First-principles data

According to r2SCAN meta-GGA, a Zn atom (bonded to 4 O; to 5 O without the defect; 2.66 Å from the defect) at an O vacancy holding one H (charge -1; as H on metal; the missing O was bonded to 1 In, 1 Ga and 2 Zn; nearest metals Ga at 1.9 Å, Zn at 2.0 Å, In at 2.2 Å, Zn at 2.7 Å and Ga at 3.5 Å) in low-density amorphous InGaZnO4 (5.53 g/cm³) (remark: such values missed their lab check; a learned potential made the glass; it may ionize in a larger cell; metals trap two of the electrons, and in HSE06 such forms are almost never as stable as charge +1) has a ⁶⁷Zn C_Q of -15.4 MHz and an electric field gradient asymmetry parameter of 0.78.